Computed values

crystal; symmetry; case; method; remark; result
Σ5 (210)[001] symmetric tilt grain boundary in L12 Al3Sc; -; T = 0 K, tension ⊥ GB, fixed transverse cell, 56-site bicrystal, min. width 4.1 Å, GB–GB distance 13 Å, E_cut = 450 eV; RPBE; "not checked against measurements; usually a few % past an instability"; ideal tensile strength (maximum normal stress) 11.4 GPa
aluminum arsenide (AlAs); No. 216; constant hydrostatic P = 4 GPa, tension ∥ [100], other σij relaxed, σ and ε referenced to the state under P alone; DFT (PBEsol); "not checked against measurements; in r2SCAN an instability sets in before the peak"; "ideal tensile strength σ_ideal at the first Cauchy stress maximum 24.4 GPa; critical engineering strain εc at peak tensile stress 29 %"